Computed values

DFT-LDA gives Ca₄AgSnN₂ [Amm2] (remark: doubtful: it includes the strain energy of another functional's geometry) an energy of formation of -1.0 eV/atom.

HSE06+D3 predicts that carbon diselenide [P4₂/mnm] (at 2 GPa) has a calculated band gap of 2.4 eV.

MS2 predicts that CsKVF₂Br₄ [I4̄m2] (remark: doubtful: it includes the strain energy of another functional's geometry) has an energy of formation of -2.0 eV/atom.

DFT-LDA predicts that Y₄SeS₂ [R3̄m] has a density of states within about 0.2 eV of the Fermi level of 0.579 states/eV per atom.

r²SCAN gives CsPdO₆Br [P312] (+2.25% biaxial strain in the (11-20) plane, other dimensions held) a calculated band gap of 1.7 eV.

vdW-DF3-opt2 gives Ge₃S₂Te₄ [P3m1] (at 1 GPa) a density of states within about 0.2 eV of the Fermi level of 0.673 states/eV per atom.

HSE gives CaAgTeF [P4/nmm] (+1% uniaxial strain along [001], other dimensions held) (remark: doubtful) a hole mass (harmonic mean over directions) of 0.615 m_e.

r2SCAN+D3(BJ) predicts that C₄H₁₂Si [Pnma] has a calculated band gap of 6.3 eV.

GGA-PBEsol predicts that Nb₂MoN₃ [I4/mmm] has a density of states within about 0.2 eV of the Fermi level of 0.554 states/eV per atom.

r²SCAN gives Mo2GaC MAX phase [P63/mmc] (-0.8% uniaxial strain along [0001]) a volume of 13 Å³/atom.

PBEsol+SOC predicts that CaMnAsH [P4/nmm] (at 5 GPa) has a net moment of 0.4 μB/atom.

r²SCAN predicts that Sc₄As₂Se₃ [C2/m] has a calculated band gap of 0.3 eV.